{"formula": "C segregated at the Σ5 (210)[001] symmetric tilt grain boundary in fcc Ir", "case": "1 solute atom per 0.83 nm²", "xc": "DFT-PBEsol", "remark": "the same calculation in r2SCAN missed its lab check", "segregation energy from an interstitial site in bulk Ir (negative if bound) (most stable site) [eV]": -1.71}